Relaxed structures from a DFT study of the gas-phase protolysis Co(acac)2 + (CH3)2NNH2 → Co(CH3N(CH3)NH)(acac) + Hacac; Hacac: acetylacetone (enol), acac: acetylacetonate

They can include metastable forms and fragments. Learned potentials proposed many of the starting structures.

A free molecule (7 C, 1 Co, 14 H, 2 N and 2 O atoms, quartet), relaxed in ωB97X-D3(BJ):
26
pbc="F F F"
Co -0.129 0.815 0.321
C -2.439 -2.185 -1.599
H -3.311 -1.551 -1.823
H -2.78 -3.181 -1.286
H -1.854 -2.273 -2.528
C -1.592 -1.501 -0.551
O -1.175 -0.341 -0.863
C -1.323 -2.169 0.66
H -1.749 -3.164 0.789
C -0.536 -1.661 1.712
C -0.323 -2.501 2.949
H 0.757 -2.661 3.09
H -0.686 -1.943 3.826
H -0.833 -3.472 2.896
O 0.039 -0.525 1.725
C 2.649 2.466 -0.056
H 2.692 2.192 1.007
H 2.828 3.555 -0.147
H 3.437 1.927 -0.603
N 1.337 2.104 -0.584
C 1.207 2.414 -2.003
H 0.23 2.061 -2.363
H 2.003 1.912 -2.575
H 1.279 3.506 -2.18
N 0.261 2.61 0.213
H 0.012 3.565 -0.025

A free molecule (7 C, 1 Co, 14 H, 2 N and 2 O atoms, doublet), relaxed in ωB97X-D3(BJ):
26
pbc="F F F"
Co -0.093 0.798 -0.143
C -3.679 -1.182 0.753
H -4.057 -0.447 1.48
H -3.912 -2.197 1.102
H -4.199 -0.994 -0.199
C -2.197 -0.96 0.555
O -1.872 0.199 0.163
C -1.298 -2.021 0.802
H -1.712 -2.974 1.132
C 0.089 -1.927 0.635
C 0.959 -3.134 0.902
H 1.533 -3.372 -0.007
H 1.686 -2.884 1.69
H 0.378 -4.014 1.208
O 0.719 -0.88 0.264
C 2.15 2.653 0.251
H 1.636 2.762 1.213
H 2.474 3.649 -0.099
H 3.025 1.998 0.372
N 1.221 2.048 -0.706
C 1.801 1.898 -2.041
H 1.071 1.404 -2.697
H 2.702 1.271 -1.98
H 2.072 2.882 -2.463
N -0.091 2.582 -0.628
H -0.405 2.844 -1.559
